NH3 adsorbed on bare monoclinic HfO2(001), coverage 0.95 per nm², intact; r²SCAN+rVV10 (remark: the surface is metastable, as it has a lower form); Bader net charge on the adsorbed molecule or its fragments 0.07 e; vacuum level shift upon adsorption -0.76 eV
CH3CH(CH3)O adsorbed on Ru(0001); rev-vdW-DF2; net adsorbate charge (Bader partitioning of the electron density) -0.46 e; ΔΦ_ads at an area of 1.02 nm² per adsorbate -0.80 eV; highest-frequency harmonic mode of the adsorbate 3016 cm⁻¹
HfCl4 adsorbed on AlN(10-10), with one NH2 on each top Al and one H on each top N, coverage 1.08 per nm², intact; r²SCAN+rVV10; Bader net charge on the adsorbed molecule or its fragments -0.17 e; vacuum level shift upon adsorption 2.23 eV
W(110) with adsorbed WO(OH)Cl2; rev-vdW-DF2 (remark: some starts fell apart, so it may be short-lived); net adsorbate charge (Bader partitioning of the electron density) -1.13 e; ΔΦ_ads at an area of 1.14 nm² per adsorbate 0.00 eV; highest-frequency harmonic mode of the adsorbate 3670 cm⁻¹
surface-bound TaBr2 on silicon-terminated TaSi2(10-12); rev-vdW-DF2; net adsorbate charge (Bader partitioning of the electron density) 0.17 e; ΔΦ_ads at an area of 1.53 nm² per adsorbate 0.11 eV; highest-frequency harmonic mode of the adsorbate 243 cm⁻¹
HNMe2 adsorbed on amorphous Al2O3 with 7.2 F per nm², undissociated, 0.90 molecules/nm²; r²SCAN+rVV10 (remark: one small patch, and a learned potential made the glass; the surface is metastable, as it has a lower form); Bader net charge on the adsorbed molecule or its fragments 0.06 e; vacuum level shift upon adsorption -1.10 eV
SiClI/t-MoSi2(112) (Si-terminated); rev-vdW-DF2; net adsorbate charge (Bader partitioning of the electron density) -0.13 e; ΔΦ_ads at an area of 1.24 nm² per adsorbate 0.29 eV; highest-frequency harmonic mode of the adsorbate 497 cm⁻¹
RuCp adsorbed on Al-terminated RuAl(100); rev-vdW-DF2; net adsorbate charge (Bader partitioning of the electron density) -1.83 e; ΔΦ_ads at an area of 1.07 nm² per adsorbate 0.21 eV; highest-frequency harmonic mode of the adsorbate 3152 cm⁻¹